Simulation summary

a stack of WSe2, MoSe2 and WSe2 (bottom to top) in AbA CaC AcA stacking, sites lettered from the bottom, anions in capitals, strained to a common lattice by HSE06 on r²SCAN+rVV10 geometries (remark: not checked against measurements) -> computed band gap 1.6 eV
N-doped monoclinic Hf0.5Zr0.5O2 (P21/c) with N on 6.25% of anion sites and charge-compensating vacancies on 3.12% of O sites, stress-free, Hf16Zr16O58N4 SQS supercell, one configuration by HSE06 (remark: not checked against measurements) -> computed band gap (counting any defect levels) 4.5 eV
rutile cell of 8 TiO2 formula units with 2 Ti replaced with Sc and 2 Li inserted interstitially, lowest-energy configuration found, zero stress, space group C2 by DD-PBE0 on r²SCAN+rVV10 geometries (remark: not checked against measurements) -> computed band gap 4.0 eV
monoclinic (P21/c) HfO2 with Ga on 12.5% of the cation sites and Ta on 12.5% of the cation sites, stress-free, one quasi-random Hf24Ga4Ta4O64 cell by r²SCAN+rVV10 (remark: not checked against measurements) -> computed band gap (counting any defect levels) 3.9 eV
perovskite-phase SrTiO3, (001) film coherently strained to SrVO3, space group I4cm by LDA (remark: not checked against measurements) -> computed band gap 2.2 eV
Sc-substituted GaN in the rocksalt structure (Sc cation-site fraction 50%), stress-free, Ga24Sc24N48 SQS supercell, one configuration by LDA (remark: the same calculation in HSE06 missed its lab check) -> computed band gap (counting any defect levels) 1.2 eV
tetragonal (P42/nmc) ZrO2 with Sc on 6.25% of the cation sites and Ta on 6.25% of the cation sites, stress-free, one quasi-random Zr28Sc2Ta2O64 cell by PBEsol (remark: not checked against measurements) -> computed band gap (counting any defect levels) 3.9 eV
polar orthorhombic (Pca21) ZrO2 with Ba on 3.12% of the cation sites and compensating vacancies on 1.56% of the O sites, (111) film at +3% biaxial strain, one quasi-random Zr31BaO63 cell, uniform polarization reversal with oxygen crossing the cation planes, through Pbcm by HSE06 on r²SCAN+rVV10 geometries -> computed band gap (at the transition state) 4.9 eV
antipolar Pbca ZrO2 co-doped with 12.5% La and 6.25% Ge on the cation sublattice and charge-compensated by 3.12% vacancies on the O sublattice, stress-free, Zr26La4Ge2O62 SQS supercell, one configuration by PBEsol (remark: not checked against measurements; the antipolar phase is strongly distorted) -> computed band gap (counting any defect levels) 3.4 eV
brookite TiO2 with 2 Al for Ti and 2 Ta for Ti in 8 formula units, lowest-energy configuration found, zero stress, space group P1 by HSE06 on r²SCAN+rVV10 geometries (remark: not checked against measurements; the brookite cell's phonons weren't tested) -> computed band gap 4.3 eV
TiO2 (anatase), coherently strained (101) film, biaxial ε∥ = -3%, C2/m symmetry by HSE06 on r²SCAN+rVV10 geometries (remark: not checked against measurements) -> computed band gap 3.8 eV
orthorhombic antipolar HfO2 (space group No. 61, Pbca) containing aluminum on 6.25% of its cation sites and charge-balancing oxygen vacancies on 1.56% of its O sites, film constrained in plane to the (001) net of the polar phase, biaxially strained by +3%, own lowest-energy orientation, alloy modeled by one Hf30Al2O63 SQS by r²SCAN (remark: not checked against measurements) -> computed band gap (counting any defect levels) 4.3 eV
layered hexagonal (held flat) Al0.67Sc0.33N with Mg on 2.08% of the cation sites and Ti on 2.08% of the cation sites, stress-free, one quasi-random Al30Sc16TiMgN48 cell by r²SCAN+rVV10 (remark: the same calculation in HSE06 missed its lab check) -> computed band gap (counting any defect levels) 1.8 eV
layered hexagonal (held flat) AlN with Lu on 33.3% of the cation sites, clamped to the wurtzite phase's (0001) plane at 0% biaxial strain, one quasi-random Al32Lu16N48 cell by HSE06 on r²SCAN+rVV10 geometries (remark: this method missed its lab check) -> computed band gap (counting any defect levels) 2.6 eV
antipolar orthorhombic (Pbca) Hf0.5Zr0.5O2 with Sc on 6.25% of the cation sites and compensating vacancies on 1.56% of the O sites, clamped to the polar phase's (001) plane at -1% biaxial strain, in its own lowest orientation, one quasi-random Hf15Zr15Sc2O63 cell by r²SCAN (remark: not checked against measurements) -> computed band gap (counting any defect levels) 4.0 eV
HfO2:Be (Pca2₁, 9.38% cation-site substitution, 4.69% of O sites vacant for charge balance), stress-free, Hf29Be3O61 SQS supercell, one configuration by HSE06 on r²SCAN+rVV10 geometries (remark: not checked against measurements; the polar phase is strongly distorted; a more distorted form of the stress-free polar phase is lower) -> computed band gap (counting any defect levels) 5.7 eV
vacancy-compensated Sr-doped HfO2 (monoclinic, P21/c) with 3.12% Sr on cation sites and 1.56% vacancies on O sites, film constrained in plane to the (001) net of the polar phase, biaxially strained by 0%, own lowest-energy orientation, alloy modeled by one Hf31SrO63 SQS by PBEsol (remark: not checked against measurements) -> computed band gap (counting any defect levels) 3.9 eV
rutile TiO2 with 1 N for O and 1 interstitial H in 8 formula units, lowest arrangement found, stress-free, space group Cm by HSE06 on r²SCAN+rVV10 geometries (remark: not checked against measurements) -> computed band gap 3.5 eV
wurtzite AlN with Cr on 4.17% of the cation sites, stress-free, one quasi-random Al46Cr2N48 cell by r²SCAN (remark: the same calculation in HSE06 missed its lab check) -> computed band gap (counting any defect levels) 0.9 eV
wurtzite Al0.67Sc0.33N with Y on 8.33% of the cation sites, (0001) film at -2% biaxial strain, one quasi-random Al28Sc16Y4N48 cell, uniform polarization reversal through the layered hexagonal structure by HSE06 on r²SCAN+rVV10 geometries -> computed band gap (at the transition state) 2.1 eV
polar orthorhombic (Pca21) Hf0.5Zr0.5O2 with Ce on 6.25% of the cation sites, (001) film, in-plane biaxial strain -1%, a single quasi-random Hf15Zr15Ce2O64 configuration by HSE06 on r²SCAN+rVV10 geometries (remark: not checked against measurements) -> computed band gap (counting any defect levels) 4.1 eV
Al-doped tetragonal (P42/nmc) Hf0.5Zr0.5O2 with Al on 6.25% of cation sites and compensating vacancies on 1.56% of O sites, film constrained in plane to the (001) net of the polar phase, biaxially strained by +1%, own lowest-energy orientation, alloy modeled by one Hf15Zr15Al2O63 SQS by HSE06 on r²SCAN+rVV10 geometries (remark: not checked against measurements; the tetragonal cell is distorted, and is tetragonal only on average) -> computed band gap (counting any defect levels) 5.6 eV
layered hexagonal (held flat) AlN with Lu on 16.7% of the cation sites, clamped to the wurtzite phase's (0001) plane at +2% biaxial strain, one quasi-random Al40Lu8N48 cell by LDA (remark: the same calculation in HSE06 missed its lab check) -> computed band gap (counting any defect levels) 2.0 eV
perovskite-phase SrZrO3, space group 62 (Pnma), zero-stress equilibrium geometry by HSE06 on r²SCAN+rVV10 geometries (remark: not checked against measurements) -> computed band gap 5.3 eV